Computed values

When monoclinic ordered As₂Se₁.₅Te₁.₅ (No. 8) (biaxially strained by -3% in the (100) plane, cell otherwise fixed) is calculated with HSE06+D3(BJ), the calculated energy gap is 0.6 eV. In experiments on unstrained As2Se1.5Te1.5 (alloy, amorphous), the optical gap is 0.94 eV (optical absorption edge).

When tetragonal Ru₃Si₂Zn (No. 123) is calculated with optB88-vdW (remark: doubtful: it includes the strain energy of another functional's geometry), the ΔHf is -0.3 eV per atom.

We ran HSE06 hybrid DFT on Ag2ZnSnS4 (I-42m) and found that its calculated smallest direct gap is 1.381 eV.

When tetragonal NbRe₂Zr (No. 123) is calculated with mBEEF, the density of states within about 0.2 eV of the Fermi energy is 0.558 states/eV per atom and the mean magnitude of the group velocity on the Fermi surface is 5.688 10⁵ m/s.

When ScAlN2 (Pmmm) is calculated with r2SCANh, the calculated energy gap is 1.7 eV.

We ran PBE0 on monoclinic BiGaS₃ (No. 11) and found that its V/N is 24 A^3/atom.

When triclinic ordered Ba₀.₅Ca₀.₅PAs (No. 2) is calculated with r2SCAN meta-GGA, the density of states within about 0.4 eV of the Fermi energy is 0.157 states/eV per atom, the isotropic shear modulus μ (Hill approximation) is 24.41 GPa, the Young's modulus E in the Hill approximation is 62.35 GPa, the highest Γ-point phonon frequency of the simulation cell is 397.9 1/cm, the mixing enthalpy with respect to P21/m BaPAs and P21/m CaPAs is 48.94 meV atom⁻¹ and the Voigt-Reuss-Hill Poisson ratio ν_VRH is 0.277.

When rhombohedral C₅Si₂TiW₂ (No. 160) (+1% [0001] uniaxial strain) is calculated with PET-MAD-S 1.6 (machine-learned potential) (remark: without LO-TO splitting), the maximum zone-center phonon frequency (no LO-TO splitting) is 755 1/cm.

When VAu (Pmma) (on the lattice of VPt) is calculated with HSE06 hybrid DFT (remark: without LO-TO splitting), the maximum zone-center phonon frequency (no LO-TO splitting) is 294 1/cm.

We ran DFT-LDA on tetragonal ordered CdS₀.₅Se₀.₅ (No. 141) (-1.5% biaxial strain parallel to (001)) and found that its V/N is 20 A^3/atom.

We ran TPSS on K2S (Fm-3m) and found that its calculated energy gap is 2.8 eV.

We ran PET-MAD-S 1.6 (machine-learned potential) on tetragonal AgGaSe₄Si (No. 82) and found that its incompressibility is 37 GPa.

When Cs2KCuF6 (Fm-3m) is calculated with HSE06 hybrid DFT, the calculated energy gap is 4.2 eV.

We ran SOGGA on monoclinic SSeTi (No. 11) and found that its density of states within about 0.2 eV of the Fermi energy is 0.240 states/eV per atom.

We ran RS-DDH on Fr2KYI6 (Fm-3m) and found that its calculated energy gap is 5.5 eV.

When monoclinic ordered Ta₂CSeTe₀.₅S₀.₅ (No. 8) is calculated with r2SCAN+rVV10, the V/N is 18 A^3/atom.